Computed values

Within r²SCAN+rVV10 shifted to the HSE06 gap, C6H12N2O8S2 (space group No. 2) is found to have a long-wavelength refractive index of 1.64, a high-frequency dielectric constant of 2.70, an index of refraction at 589 nm of 1.67, a long-wavelength birefringence of 0.145, a birefringence at a wavelength of 589 nm of 0.162 and a Vd of 39.
Within r²SCAN+rVV10 shifted to the HSE06 gap, KAtCl4 (space group No. 140) is found to have a long-wavelength refractive index of 1.97, a high-frequency dielectric constant of 3.87, an index of refraction at 589 nm of 2.06, a long-wavelength birefringence of 0.243, a birefringence at a wavelength of 589 nm of 0.287 and a Vd of 14.
Within r²SCAN shifted to the HSE06 gap, KAg(NO3)2 (silver potassium nitrate) (space group No. 15) is found to have a long-wavelength refractive index of 1.66, a high-frequency dielectric constant of 2.75, an index of refraction at 589 nm of 1.69, a long-wavelength birefringence of 0.313, a birefringence at a wavelength of 589 nm of 0.341 and a Vd of 27.
KBaAs (space group No. 194) was studied in r²SCAN+rVV10 shifted to the HSE06 gap, where its long-wavelength refractive index equals 2.74, its high-frequency dielectric constant equals 7.52, its index of refraction at 589 nm equals 3.32, its long-wavelength birefringence equals 0.041, its birefringence at a wavelength of 589 nm equals 0.426 and its threshold energy for direct absorption of 1 per micrometer equals 1.41 eV.
AgTa3O8 (space group P21/c) was studied in r²SCAN shifted to the HSE06 gap, where its long-wavelength refractive index equals 2.17, its high-frequency dielectric constant equals 4.72, its index of refraction at 589 nm equals 2.24, its long-wavelength birefringence equals 0.073, its birefringence at a wavelength of 589 nm equals 0.085 and its Vd equals 25.
C16H14CdN4O2Se2 (space group No. 14) was studied in r²SCAN+rVV10 shifted to the HSE06 gap, where its long-wavelength refractive index equals 1.81, its high-frequency dielectric constant equals 3.28, its index of refraction at 589 nm equals 1.86, its long-wavelength birefringence equals 0.401, its birefringence at a wavelength of 589 nm equals 0.447 and its Vd equals 21.
Within r²SCAN+rVV10 shifted to the HSE06 gap, C7H17NO7S (space group P-1) is found to have a long-wavelength refractive index of 1.59, a high-frequency dielectric constant of 2.52, an index of refraction at 589 nm of 1.60, a long-wavelength birefringence of 0.019, a birefringence at a wavelength of 589 nm of 0.019 and a Vd of 80.
Within r²SCAN+rVV10 shifted to the HSE06 gap, C10H4Cl2N4S4 (space group No. 14) is found to have a long-wavelength refractive index of 2.29, a high-frequency dielectric constant of 5.23, a long-wavelength birefringence of 1.141, a birefringence at a wavelength of 589 nm of 4.292, a threshold energy for direct absorption of 1 per micrometer of 2.10 eV and a theoretical absorption onset energy minus bandgap of 0.08 eV.
Within r²SCAN+U shifted to the HSE06 gap, Y2MnCrO6 (space group No. 14) is found to have a long-wavelength refractive index of 2.20, a high-frequency dielectric constant of 4.85, an index of refraction at 589 nm of 2.35, a long-wavelength birefringence of 0.150, a birefringence at a wavelength of 589 nm of 0.277 and a threshold energy for direct absorption of 1 per micrometer of 2.73 eV.
KHgAsCl6 (space group P312) was studied in r²SCAN+rVV10 shifted to the HSE06 gap, where its long-wavelength refractive index equals 1.96, its high-frequency dielectric constant equals 3.84, its index of refraction at 589 nm equals 2.03, its long-wavelength birefringence equals 0.035, its birefringence at a wavelength of 589 nm equals 0.042 and its Vd equals 18.
Within r²SCAN+U shifted to the HSE06 gap, Mn2ZrSnO6 (space group No. 146) is found to have a long-wavelength refractive index of 2.01, a high-frequency dielectric constant of 4.06, an index of refraction at 589 nm of 2.06, a long-wavelength birefringence of 0.041, a birefringence at a wavelength of 589 nm of 0.045 and a Vd of 32.
Sr6SbP3 (space group No. 11) was studied in r²SCAN+rVV10 shifted to the HSE06 gap, where its long-wavelength refractive index equals 2.66, its high-frequency dielectric constant equals 7.09, its index of refraction at 589 nm equals 3.36, its long-wavelength birefringence equals 0.021, its birefringence at a wavelength of 589 nm equals 0.575 and its threshold energy for direct absorption of 1 per micrometer equals 1.44 eV.
Rb3HgPd2F9 (space group No. 164) was studied in r²SCAN shifted to the HSE06 gap, where its long-wavelength refractive index equals 1.79, its high-frequency dielectric constant equals 3.20, its index of refraction at 589 nm equals 1.88, its long-wavelength birefringence equals 0.021, its birefringence at a wavelength of 589 nm equals 0.030 and its Vd equals 9.3.
CdPt(PO4)2 (space group No. 12) was studied in r²SCAN shifted to the HSE06 gap, where its long-wavelength refractive index equals 1.94, its high-frequency dielectric constant equals 3.76, its index of refraction at 589 nm equals 1.99, its long-wavelength birefringence equals 0.089, its birefringence at a wavelength of 589 nm equals 0.107 and its Vd equals 24.
Experiment gives PrP5O14 (P21/c) a refractive index of 1.65 (monoclinic I). PrP5O14 (space group No. 14) was studied in r²SCAN shifted to the HSE06 gap, where its long-wavelength refractive index equals 1.60, its high-frequency dielectric constant equals 2.57, its index of refraction at 589 nm equals 1.61, its long-wavelength birefringence equals 0.022, its birefringence at a wavelength of 589 nm equals 0.022 and its Vd equals 79.
Within r²SCAN+U shifted to the HSE06 gap, ZnMnSnO4 (space group No. 91) is found to have a long-wavelength refractive index of 1.94, a high-frequency dielectric constant of 3.77, an index of refraction at 589 nm of 2.00, a long-wavelength birefringence of 0.002, a birefringence at a wavelength of 589 nm of 0.002 and a threshold energy for direct absorption of 1 per micrometer of 2.72 eV.